DFT results

Formula & System & Functional & Result \\
\hline
SiH2I2 on the 2×1 reconstructed Si(100) surface terminated by one H per dimer atom & adsorbed without dissociation, 0.85/nm² & r2SCAN+rVV10 & closest-contact distance between adsorbate Si and surface H atoms not bonded to each other 2.78 Å; largest I-Si bond length change upon adsorption 0.010 Å; largest Si-H bond length change upon adsorption 0.004 Å \\
SiH4/α-cristobalite SiO2(101) with 4.9 Si–CH3 nm⁻² & adsorbed without dissociation, 0.61/nm² & r2SCAN+rVV10 & closest-contact distance between adsorbate Si and surface H atoms not bonded to each other 2.97 Å; largest Si-H bond length change upon adsorption 0.002 Å \\